DFT results

Task: estimate the r²SCAN on HSE06 geometries result for the ($\mathrm{Y_{Ge}}$–$\mathrm{N_{O}}$) defect complex in hexagonal GeO$_{2}$ (charge 0, spin 1, about C1 symmetry, nucleus: Ge with 3 O at 1.74 Å and 1 N at 1.87 Å, 1.87 Å from the atom with the most spin).
Answer: ⁷³Ge quadrupolar coupling constant -13.8 MHz and net unpaired spin inside the atomic Voronoi polyhedron -0.001 electrons